First-principles data

We ran MACE-MPA-0 (machine-learned potential) on Nb2WRe5 (Imm2) and found that its B_0 is 337 GPa.
We ran rev-vdW-DF2 on TiZrS2Se2 (P-3m1) and found that its B_0 is 38 GPa.
We ran DFT (PBEsol) on VGe2 (I4/mmm) and found that its B_0 is 147 GPa.
We ran SevenNet-0 (machine-learned potential) on LaCe2SnO (P4/mmm) and found that its B_0 is 69 GPa.
We ran PET-OMat-S (machine-learned potential) on Ag4CuAuBi2Te8 (I-4m2) and found that its B_0 is 37 GPa.
When rock-salt InAs (on the lattice of InP) is calculated with HSEsol, the B_0 is 125 GPa. As measured, InAs (rock-salt, Fm-3m) has a bulk modulus of 40.6 GPa (high-pressure phase, extrapolated to zero pressure, EDXD).
When NiCu6Al (P4/mmm) is calculated with DFT (PBEsol), the B_0 is 168 GPa.
We ran DFT (PBEsol) on full-Heusler LuNi2Sn and found that its B_0 is 135 GPa.
When Cu3Au-type VPt3 is calculated with DFT (PBEsol), the B_0 is 274 GPa.
We ran PET-OMat-S+D3(BJ) (machine-learned potential) on Y2InGaAl3Sb7 (Cm) and found that its B_0 is 40 GPa.
When Ca4SnGeSe6 (C2/m) is calculated with SevenNet-l3i5 (machine-learned potential), the B_0 is 45 GPa.
We ran PET-OMat-S (machine-learned potential) on Hf2Co2Zn (P4/mbm) and found that its B_0 is 125 GPa.
We ran DFT-LDA on MnPb2 (I4/mcm) (remark: not the ground state) and found that its B_0 is 63 GPa.
We ran PET-OMat-S (machine-learned potential) on Ca2NbO3 (C2/m) and found that its B_0 is 123 GPa.
We ran MACE-MPA-0 (machine-learned potential) on GdHgAsO (P4/nmm) and found that its B_0 is 92 GPa.
We ran r2SCAN meta-GGA on ZrCo5 (F-43m) and found that its B_0 is 177 GPa.
We ran r2SCAN meta-GGA on Mg4La4BiP3O2 (Amm2) and found that its B_0 is 82 GPa.
We ran SevenNet-l3i5 (machine-learned potential) on Lu6Cu2ZnAg3 (I4mm) and found that its B_0 is 74 GPa.
When LaSc2O4 (Cmcm) is calculated with r2SCAN meta-GGA, the B_0 is 170 GPa.
We ran PET-MAD-S 1.6 (machine-learned potential) on Ga2Au2Sn (P3m1) and found that its B_0 is 75 GPa.
We ran GFN1-xTB (tight binding) on WTiS4 (P-6m2) (remark: doubtful: it relaxed to a cell whose proportions differ from the given one's by over 8%) and found that its B_0 is 60 GPa.
We ran PET-MAD-S 1.6 (machine-learned potential) on HfPd9Si2 (P4/mmm) and found that its B_0 is 172 GPa.
We ran PET-OMat-S (machine-learned potential) on RbMgCrCl6 (P312) and found that its B_0 is 18 GPa.
When RuRh4Si5 (Cmmm) is calculated with PET-OMat-S (machine-learned potential), the B_0 is 207 GPa.
When TaB12 (Fm-3m) is calculated with r2SCAN meta-GGA, the B_0 is 249 GPa.
When ZrRhPdCu (Pmmm) is calculated with PET-OMat-S (machine-learned potential), the B_0 is 170 GPa.
When Sr3Sc2O5Te (P4/mmm) is calculated with r2SCAN meta-GGA, the B_0 is 89 GPa.
When BaPb3O4 (P-62c) is calculated with MACE-MPA-0 (machine-learned potential), the B_0 is 23 GPa.
We ran DFT (PBEsol) on InCr4NiSe8 (F-43m) (remark: doubtful) and found that its B_0 is 79 GPa.
We ran PET-OMAD-S (machine-learned potential) on Sc2TeS (P4/mmm) and found that its B_0 is 86 GPa.
We ran DFT (PBEsol) on TiFe2Si (Fm-3m) and found that its B_0 is 251 GPa.
We ran r2SCAN meta-GGA on HfCoSi (R-3m) and found that its B_0 is 157 GPa.